(CH₃)₂NNH₂* dissociation to CH₃N(CH₂)NH₂* and H* on the Mo(110) surface at a Cp precoverage of 2.3 nm⁻², lateral cell area: 1.75 nm² | rev-vdW-DF2 (remark: this method missed its lab check on clean surfaces' barriers; the clean surface's cell may differ in width) | TS energy shift, covered minus clean surface, gas-referenced: 0.56 eV
CH₃CH₂I* → C₂H₅* + I* on Ru(0001) precovered with 1.3 dmpd nm⁻², 1.59 nm² cell, dmpd: 2,4-dimethylpentadienyl | optB88-vdW//rev-vdW-DF2 (remark: the same calculation in rev-vdW-DF2 missed its lab check on clean surfaces' barriers; the clean surface's cell may differ in width; further bonds break past the saddle) | TS energy shift, covered minus clean surface, gas-referenced: 0.17 eV
IrCl₃(a) → IrCl₂(a) + Cl(a) on the Ir(111) surface with a preadsorbed silicon density of 7.8 atoms/nm², lateral cell area: 1.03 nm² | optB88-vdW//rev-vdW-DF2 (remark: the same calculation in rev-vdW-DF2 missed its lab check on clean surfaces' barriers; the surface itself rearranges; the clean surface's value is doubtful) | TS energy shift, covered minus clean surface, gas-referenced: -0.66 eV
reaction Rh(EtCp)(cod)* → Rh(cyclo[CCH2CH2CHCHCH2CH2CH])(EtCp)* + H* on Rh(211) precovered with 7.9 O per nm², 1.78 nm² cell, cod: 1,5-cyclooctadiene | r²SCAN+rVV10//rev-vdW-DF2 (remark: the same calculation in rev-vdW-DF2 missed its lab check on clean surfaces' barriers; the layer rearranges into a higher form than its reference, and a lower one may exist; the slab's lower magnetic state isn't used; it binds differently on the clean surface) | TS energy shift, covered minus clean surface, gas-referenced: 2.12 eV